First-principles data

monoclinic LiSnBr3 (P21/m), shear strain of +2.25% between the [100] and [010] directions | r2SCAN meta-GGA | average nearest-neighbor distance: 2.670 angstrom | shortest center-to-vertex distance in the Br coordination polyhedron: 2.531 angstrom | distance from Br to its farthest first-shell neighbor: 3.118 angstrom
tetragonal Mg2Sc2Cu3Zn (P-4m2), lattice parameters set to Mg2Sc2Au3Zn values | r2SCAN meta-GGA | average nearest-neighbor distance: 2.852 angstrom | mean bond length between the Cu site and its 8 nearest neighbours: 2.860 angstrom
tetragonal TiPtO4 (I41md), lattice parameters set to SnPtO4 values | HSE06 hybrid DFT | average nearest-neighbor distance: 1.991 angstrom | mean bond length between the Ti site and its 6 nearest neighbours: 2.001 angstrom
cubic NaLaRuH6 (F-43m), shear strain of +6.75% between the [001] and [110] directions | r2SCAN meta-GGA | average nearest-neighbor distance: 1.884 angstrom | shortest center-to-vertex distance in the Na coordination polyhedron: 2.505 angstrom | distance from Na to its farthest first-shell neighbor: 2.675 angstrom